* InGaP2(001)–PdSi interface: r²SCAN interfacial energy 0.746 J m-2
* ZnS(001)–Os interface: r²SCAN interfacial energy 2.40 J m-2
* ZrC on GaAs(110): r²SCAN interfacial energy 0.575 J m-2
* Si(111)–Cu interface: r²SCAN interfacial energy 0.695 J m-2
* AlSb(110)–Ga interface: r²SCAN interfacial energy 0.605 J m-2
* ZnTe(001)–VSi2 interface: r²SCAN interfacial energy 1.78 J m-2
* Pd on BeTe(001): r²SCAN interfacial energy -0.501 J m-2
* In2AsP(001)–YSi interface: r²SCAN interfacial energy -0.331 J m-2
* AlGaSb2(110)–Ta interface: r²SCAN interfacial energy 0.843 J m-2
* Ni3Si on Si(110): r²SCAN interfacial energy 0.649 J m-2
* YAs on AlSb(110): r²SCAN interfacial energy 0.758 J m-2
* Si(110)–Be interface: r²SCAN interfacial energy 1.62 J m-2
* Si(110)–V3Si interface: r²SCAN interfacial energy 0.809 J m-2
* Cd2SeTe(110)–CoSi2 interface: r²SCAN interfacial energy 1.53 J m-2
* Cd2SeTe(110)–Tl interface: r²SCAN interfacial energy 0.229 J m-2
* ZnS(001)–PdIn interface: r²SCAN interfacial energy 0.817 J m-2
* AlP(001)–TiN interface: r²SCAN interfacial energy 1.96 J m-2
* InAlAs2(110)–TaSi2 interface: r²SCAN interfacial energy 1.69 J m-2
* SiGe(001)–Ga interface: r²SCAN interfacial energy 0.692 J m-2
* Cu/V interface: r²SCAN interfacial energy 0.600 J m-2, work of separation W_sep 3.61 J m-2
* ZnSe(001)–Er3Si5 interface: r²SCAN interfacial energy -0.720 J m-2
* AlGaSb2(110)–Be interface: r²SCAN interfacial energy 1.64 J m-2
* Ga2AsP(001)–Li interface: r²SCAN interfacial energy -2.69 J m-2
* InGaAs2(110)–Er3Si5 interface: r²SCAN interfacial energy 0.154 J m-2
* BP(001)–ZrSi2 interface: r²SCAN interfacial energy 0.788 J m-2
* HfGe2 on CdTe(110): r²SCAN interfacial energy 0.569 J m-2
* AlGaSb2(110)–Cr3Si interface: r²SCAN interfacial energy 1.87 J m-2
* InAlAs2(001)–Pt interface: r²SCAN interfacial energy -1.51 J m-2
* Tb on GaAs(001): r²SCAN interfacial energy -3.97 J m-2
* Si(001)–Sr5Ge3 interface: r²SCAN interfacial energy 0.0894 J m-2
* Ca5Si3 on Si(111): r²SCAN interfacial energy 0.456 J m-2
* GaAs(110)–TaSi2 interface: r²SCAN interfacial energy 1.51 J m-2